{"compound": "monoclinic ZrO2", "space_group": "P21/c", "system": "Ti on Zr's site next to a vacancy of O, charge +1, spin 1/2, on the O site with 3 Zr at a mean 2.09 Å, about C1 symmetry", "method": "hybrid DFT (HSE06)", "net spin on all the O atoms [electrons]": 0.09, "net spin on all the Ti atoms [electrons]": 0.87, "net spin on all the Zr atoms [electrons]": 0.04}
{"compound": "alpha-quartz silica", "system": "(Sn_Si + Sn_Si) complex, spin-1/2 center with charge -1 and roughly C1 symmetry", "method": "PBEsol on HSE06 geometries", "remark": "a lower, rearranged state exists", "net spin on all the O atoms [electrons]": 0.63, "net spin on all the Si atoms [electrons]": 0.02, "net spin on all the Sn atoms [electrons]": 0.35}
{"compound": "wurtzite ZnO", "space_group": "P63mc", "system": "Pt on Zn's site, charge -1, spin 1/2, about Cs symmetry", "method": "DD-PBE0 on HSE06 geometries", "net spin on all the O atoms [electrons]": 0.30, "net spin on all the Pt atoms [electrons]": 0.60, "net spin on all the Zn atoms [electrons]": 0.09}
{"compound": "tetragonal strontium titanate", "space_group": "I4/mcm", "system": "Tc_Ti, -1 charge state, total spin 1, close to C2h", "method": "r2SCAN on HSE06 geometries", "remark": "some of the distortion may be the host's own", "net spin on all the O atoms [electrons]": 0.51, "net spin on all the Sr atoms [electrons]": 0.00, "net spin on all the Tc atoms [electrons]": 1.70, "net spin on all the Ti atoms [electrons]": -0.20}